{"formula": "LiNiO2", "sg": "C2/m, no. 12", "xc": "r²SCAN+U", "mean Bader basin volume (Li) [Å³]": 2.9, "mean Bader basin volume (Ni) [Å³]": 7.4, "mean Bader basin volume (O) [Å³]": 11.6}
{"formula": "CaMnNiP2", "sg": "I-4m2", "xc": "DFT (r2SCAN)", "field gradient's asymmetry (Ni)": 0.00, "quadrupole coupling size (Ni) [MHz]": 2.71, "highest NQR line (Ni) [MHz]": 1.36, "field gradient Vzz (P) [×10²¹ V/m²]": 6.37, "field gradient's asymmetry (P)": 0.55}